Simulation summary

A nitrogen dopant on an oxygen site in Ga1 In1 O4 Zn1 (space group P2/m) (cation-ordered structure, O site coordinated by 3 In + 1 Zn (mean distance 2.12 Å), total magnetic moment 0 μB for q = +5 and 1 μB for q = +4) was studied in HISS (remark: it has rearranged away from the named sites; an unsure charge correction; such values missed their lab check), where its emission width at 0 K (electron capture at charge +5) equals 0.59 eV.
Within r²SCAN with half a core hole, an O atom (of a hydroxyl; neighbours Zn at 2.02 Å (which has 5 O), Zn at 2.03 Å (4 O), In at 2.45 Å (6 O); H at 0.973 Å; 0.97 Å from the defect) at interstitial H (charge +1; as a hydroxyl; nearest metals Zn at 2.4 Å, In at 2.5 Å, Zn at 2.5 Å, In at 2.6 Å and In at 2.6 Å) in amorphous In-Ga-Zn oxide (In:Ga:Zn = 4:2:3) (1 eV broadening, energy scale calibrated to ZnO's measured peak) (remark: such values missed their lab check; a learned potential made the glass) is found to have an onset of the O K-edge absorption (where the cross-section reaches 0.25 Mb) of 533.61 eV, a centroid of the O K-edge absorption (over 528 to 548 eV) of 539.93 eV, a peak energy of the O K-edge absorption (1st of 2 peaks) of 536.0 eV and a peak energy of the O K-edge absorption (2nd of 2 peaks) of 538.0 eV.
Within RPBE ΔSCF on r²SCAN+rVV10 geometries, a C atom (bonded to 2 O and C) of intact adsorbed EtCOOH on clean CoSi2(111) with the surface stacking sequence Si/Co/Si (0.91 nm⁻² coverage) (remark: not checked against measurements; at best metastable, as a reacted form is lower) is found to have a core-level C 1s binding-energy shift (relative to C bonded to 2 O and C in gaseous EtCOOH, after adding the adsorbate-free surface's work function) of -2.21 eV.
Within RPBE//r²SCAN+rVV10, the etch step (*Ge)SiF3 → *GeF + SiF2(g) (SiF2 leaving; once the site has reacted with 2 F2) on Si0.5Ge0.5(100) 2×1 with a single F bonded to each dimer atom (bonded neighbors of one Si in the initial state: F (1.56 Å), F (1.59 Å), F (1.59 Å), Ge (2.36 Å), lateral cell area 1.22 nm²) (remark: r2SCAN+rVV10 missed its lab check on desorption; one random arrangement of the alloy; other bonds change too) is found to have a reaction energy (to the separated products) of 2.10 eV.
the reaction AlH2(N(CH3)2)* → AlH2* + N(CH3)2* on Mo(110) was studied in rev-vdW-DF2 (remark: this method missed its lab check), where its activation barrier from the adsorbed reactant equals 0.47 eV and its energy of the transition state relative to the gas-phase reactant equals -2.71 eV.
Within r²SCAN with HSE06 band edges, an arsenic dopant on a silicon site in FeSi-type RuSi (space group P213) (using elemental reference phases for the atomic chemical potentials) (remark: an unsure finite-size correction; not checked against measurements) is found to have a formation energy with Fermi level in mid gap of 1.30 eV and a most stable charge with Fermi level in mid gap of 1 e.
The etch step (*N)SiF3 + H(g) → *N• + SiHF3(g) (H• breaking the last Si-N back bond, from the Si side; once the site has reacted with 2 HF) on Si3N4 (amorphous, surface F: 4.3 nm⁻², surface NH: 4.3 nm⁻²) (at a site with one Si that starts bonded to F at 1.57, F at 1.58, F at 1.58 and N at 1.67 Å, whose 1.67 Å bond breaks, 1.16 nm² cell) was studied in HSE06-D3(BJ)//r²SCAN+rVV10 (remark: its edge-sharing tetrahedra may be unusually reactive; one patch of a glass that a learned potential made; one site of one small amorphous model; the surface is metastable, as it has a lower form), where its computed gap of the thin slab with its surface states (after the step, with any gaseous product gone) equals 1.96 eV, its highest occupied level of the slab (after the step, with any gaseous product gone, relative to vacuum) equals -6.65 eV and its lowest unoccupied level of the slab (after the step, with any gaseous product gone, relative to vacuum) equals -4.68 eV.
The etch step (*O)2Si(OH)2 + H2O(g) + H2O(g) → (*O)Si(OH)3 + *OH + H2O(g) (H2O breaking the Si-O back bond, with a second H2O as the proton's relay; once the site has reacted with 1 H2O) on noncrystalline SiO2 surface with 4.1 OH per 100 Å² (initial coordination shell of the reacting Si: 4 O at 1.62, 1.63, 1.63 and 1.64 Å, scissile bond 1.63 Å, supercell area 1.45 nm²) was studied in r²SCAN+rVV10 (remark: one patch of a glass that a learned potential made; one site of one small amorphous model; the surface is metastable, as it has a lower form), where its Si-O distance at the transition state (a bond that the reaction forms) equals 1.70 Å, its O-H distance at the transition state (a bond that the reaction forms, shorter of two) equals 1.02 Å, its O-H distance at the transition state (a bond that the reaction forms, longer of two) equals 1.45 Å, its O-H distance at the transition state (a bond that the reaction breaks, shorter of two) equals 1.08 Å, its O-H distance at the transition state (a bond that the reaction breaks, longer of two) equals 1.60 Å and its Si-O distance at the transition state (a bond that the reaction breaks) equals 1.88 Å.
gaseous WO (name: tungsten monoxide) was studied in ωB97M-V without VV10//ωB97X-D3(BJ) (remark: not checked against measurements; a ground state's spin is unsure), where its mean static electronic polarizability equals 9.79 Å³.
a single gas-phase pair of neutral Li and Br atoms (lowest electronic state found, relative to the separated-atom limit) was studied in scalar-relativistic PBE0 (remark: not checked against measurements), where its interaction energy (1.4 Å apart) equals 2.617 eV, its interaction energy (1.5 Å apart) equals 0.148 eV, its interaction energy (1.6 Å apart) equals -1.548 eV and its interaction energy (1.8 Å apart) equals -3.421 eV.
Within PBEsol + Boltzmann transport, khatyrkite (CuAl2) (remark: the same calculation in r2SCAN missed its lab check) is found to have a phonon-limited resistivity at 673 K (along a) of 12.4 μΩ cm, a phonon-limited resistivity at 673 K (along c) of 11.9 μΩ cm and a phonon-limited resistivity at 673 K (averaged over directions) of 12.2 μΩ cm.
Within DFT-LDA, Ruddlesden-Popper-type Ca2ZrO4 ((001) film at -2% biaxial strain, space group Pbca, the ideal Ruddlesden-Popper cell's axes a ≤ b, single domain at 0 K and fixed strain) (remark: not checked against measurements) is found to have a lowest principal static permittivity of 16.5, a middle principal static permittivity of 21.6 and a highest principal static permittivity of 24.0.
Within r²SCAN-D4//ωB97X-D3(BJ), the gas-phase ion-pair formation e⁻ + FeOCl2 → FeCl2⁺ + O⁻ + e⁻ (remark: not checked against measurements) is found to have a thermochemical threshold energy at 0 K of 11.36 eV.
Within BEEF-vdW on rescaled rev-vdW-DF2 geometries, P in place of one Si atom in the top plane of the Si/Ti-terminated C54-TiSi2(131) surface (shortest axis a, longest axis c) (remark: the same calculation in rev-vdW-DF2 missed its lab check on pure metals) is found to have a substitution energy (P taken from gaseous PH3 minus 3/2 H2, Si returned to solid Si) of -1.06 eV and a segregation energy (from the like site 4.6 Å deep, negative if this site is favored) of -0.50 eV.
Bi on Zr's site in HfZrO4 (space group P-1) (an ordered alloy) was studied in HSE06 hybrid DFT, where its distance from the Bi atom to its nearest neighbour, O (charge +1) equals 2.06 Å, its displacement of the Bi atom from the lattice site (charge +1) equals 0.04 Å, its distance from the Bi atom to its nearest neighbour, O (charge -1) equals 2.16 Å and its displacement of the Bi atom from the lattice site (charge -1) equals 0.08 Å.
a single gas-phase pair of neutral In and Pt atoms (lowest state found, classical two-body scattering using the repulsive portion of V(R), COM collision energy) was studied in scalar-relativistic LDA (remark: not checked against measurements), where its momentum-transfer cross section (at 100 eV) equals 5.55 Å², its momentum-transfer cross section (at 300 eV) equals 3.68 Å², its momentum-transfer cross section (at 1000 eV) equals 2.13 Å² and its momentum-transfer cross section (at 3000 eV) equals 1.20 Å².
Within optB86b-vdW, an antiparallel bilayer of PtSe2 on HfSe2 in AbC CbA stacking (stacking listed bottom to top, anions in uppercase, layers strained to a common in-plane lattice constant) (remark: not checked against measurements) is found to have an electrostatic potential step (vacuum above minus below) of 126.5 mV.
bilayer WSe2 (0° twist, sliding from AbA BcB to AbA CaC) (P_⊥ = 8 GPa, sites bottom → top, anions uppercase) was studied in optB86b-vdW (remark: not checked against measurements), where its lattice constant (fixed at the lone layer's) equals 3.297 Å, its change in the electrostatic potential step (vacuum above minus below) equals 255.7 mV, its switchable 2D polarization (half the magnitude of the change in the vertical dipole per area) equals 1.132 pC/m, its 2D elastic constant C11 of one layer equals 125.7 N/m and its 2D elastic constant C12 of one layer equals 22.8 N/m.
the reaction C2H2* → 2 CH* on Ni/Si-terminated NiSi(010) (axes b < a < c) was studied in rev-vdW-DF2 (remark: the barrier may be too low, as DFT didn't follow the whole path), where its C-C distance in the transition state (breaking bond) equals 2.19 Å, its magnitude of the transition state's imaginary frequency (rigid slab) equals 161 cm-1, its net Bader charge on the adsorbate in the transition state equals -2.23 e and its zero-point correction to the forward barrier equals -0.08 eV.
Within ωB97M-V/SMD//B3LYP-D4, the fourth transition state in the aqueous cleavage of the Si-Sn bond of SiF3-SnH3 (a cluster model of SiGeSn) by OH⁻ (3 further explicit waters, etchant at 1 mol/L, associative path; at this point: H transfer) is found to have an intrinsic atomic orbital charge on the central Si of 2.02 e and an intrinsic atomic orbital charge on the leaving Sn of -0.20 e.
Within rev-vdW-DF2, CH3NH2 adsorbed on Ir(111) (remark: this method missed its lab check) is found to have an adsorption energy (negative if bound) of -1.53 eV and a formation energy (against CH4(g), NH3(g) and H2(g)) of -0.49 eV.
C on Cd's site in wurtzite CdS (space group P63mc) was studied in HSE06 hybrid DFT, where its distance from the C atom to its nearest neighbour, S (charge +2) equals 1.71 Å, its displacement of the C atom from the lattice site (charge +2) equals 0.97 Å, its distance from the C atom to its nearest neighbour, S (charge +1) equals 1.76 Å, its displacement of the C atom from the lattice site (charge +1) equals 0.89 Å, its distance from the C atom to its nearest neighbour, S (charge 0) equals 1.76 Å and its displacement of the C atom from the lattice site (charge 0) equals 0.96 Å.
one Zn atom on a substrate-free 1T-ZrS2 single layer with an isolated S vacancy in the upper atomic plane of S was studied in r²SCAN+rVV10 (remark: this method missed its lab check), where its binding energy (at its deepest site, against the free atom, positive if bound) equals 1.08 eV, its energy relative to the free atom (at the transition state for passing through) equals 0.56 eV, its energy relative to bulk Zn (at its deepest site) equals 0.60 eV, its energy relative to bulk Zn (at the transition state for passing through) equals 2.25 eV, its energy relative to an adatom on the pristine sheet (at its deepest site) equals -0.75 eV and its energy relative to an adatom on the pristine sheet (at the transition state for passing through) equals 0.89 eV.
amorphous indium gallium zinc oxide (In:Ga:Zn = 2:1:2 in atomic ratio) with interstitial oxygen (where the defect of charge 0 is a peroxide species, each O coordinated to Zn and In, the first at 2.00 and 2.14 Å, the second at 1.93 and 2.27 Å, respectively) was studied in HSE06 hybrid DFT (remark: a learned potential made the glass; not checked against measurements, and a related check on crystals missed; the RPA puts such levels lower in energy; one site in one model), where its transition level below conduction band (0/-2) equals 0.35 eV.
Within r2SCAN meta-GGA, an In atom (bonded to 6 O at 2.07 to 2.38 Å) in amorphous In-Ga-Zn oxide (In:Ga:Zn = 4:1:1) (defect-free, quenched sample 4) (remark: such values missed their lab check, which had only other elements; a learned potential made the glass) is found to have a quadrupole coupling C_Q of ¹¹⁵In of 247 MHz and a field-gradient asymmetry η of 0.21.
Within r²SCAN+rVV10, the reaction Si-O + H2 → Si-H + H-O of one molecule with one Si-O bond in Si28B6P4O75 model of BPSG with three B and two P for every 14 Si (reacted configuration for one typical 1.62 Å bond, starting first shell of attacked Si: 4 O, of departing O: 2 Si, starting angle at O 143°) (remark: the glass is a bond-switching model) is found to have a distance from the attacked Si to the leaving O of 3.38 Å, a distance from the attacked Si to the molecule's attacking H of 1.45 Å, a distance from the molecule's attacking H to the transferred H of 2.39 Å and a distance from the leaving O to the transferred H of 0.97 Å.
gaseous Si(O)MeF (name: fluoro(methyl)oxosilicon) was studied in ωB97M-V without VV10//ωB97X-D3(BJ) (remark: not checked against measurements), where its mean static electronic polarizability equals 5.88 Å³.
A Si atom (in Cl5Si2; bonded to 2 Cl and Si, and to 3 O of the surface) of reacted Si2Cl6 (split into Cl5Si2 (on Al and O) and Cl (on Al)) on bare α-Al2O3(0001) (coverage 0.73 per nm²) was studied in r²SCAN ΔSCF on r²SCAN+rVV10 geometries (remark: its lab check passed, but had no case like this; other products may be lower), where its core-level Si 2p3/2 binding energy (from the vacuum level of the adsorbate-free surface, calibrated to one measured line) equals 107.86 eV.
the reaction SiFCH3* → CH3* + SiF* on Ru(0001) was studied in harmonic transition-state theory on optB88-vdW//rev-vdW-DF2 (remark: the same calculation in rev-vdW-DF2 missed its lab check on barriers), where its log10 of the forward rate constant in s⁻¹ (200 °C) equals 8.8, its log10 of the forward rate constant in s⁻¹ (300 °C) equals 9.4, its log10 of the forward rate constant in s⁻¹ (400 °C) equals 9.8 and its log10 of the backward rate constant in s⁻¹ (300 °C, per site at unit coverages) equals 6.9.
Within harmonic transition-state theory on rev-vdW-DF2, the reaction CuCl* + Si* → Cu* + SiCl* on Cu(111) (remark: this method missed its lab check on barriers; the saddle is only one stage's, and another may be higher; DFT didn't follow the whole path) is found to have a log10 of the backward rate constant in s⁻¹ (300 °C, per site at unit coverages) of 11.2.
An In atom (bonded to 6 O; to 5 O without the defect; 3.88 Å from the defect) at interstitial H (charge -1; as H on metal; nearest metals In at 1.8 Å, In at 2.0 Å, In at 2.8 Å, In at 3.0 Å and In at 3.4 Å) in amorphous 3:1:2 indium-gallium-zinc oxide was studied in LAK on r²SCAN geometries (remark: such values missed their lab check, which had only other elements; a learned potential made the glass; usually not the lowest form at this charge; includes a lasting rearrangement of the glass), where its quadrupole coupling C_Q of ¹¹⁵In equals 399 MHz.
A Zn atom (neighbours O at 1.88, 1.96, 2.09 and 2.15 Å; nearest metal Zn at 2.66 Å; 4.24 Å from the defect) at interstitial H (charge 0; as H on metal; nearest metals Zn at 1.7 Å, Zn at 1.8 Å, Zn at 2.4 Å, Zn at 2.7 Å and Zn at 3.4 Å) in amorphous gallium zinc oxide with an atomic Ga:Zn ratio of 1:5 was studied in HSE06 on r²SCAN geometries (remark: a learned potential made the glass; the structure isn't a minimum in HSE06; the isotropic part lacks core polarization; this form is never the stable one in HSE06), where its isotropic ⁶⁷Zn hyperfine coupling equals -5.9 MHz, its principal ⁶⁷Zn hyperfine value (smallest in size) equals -3.7 MHz, its principal ⁶⁷Zn hyperfine value (middle in size) equals -6.7 MHz and its principal ⁶⁷Zn hyperfine value (largest in size) equals -7.4 MHz.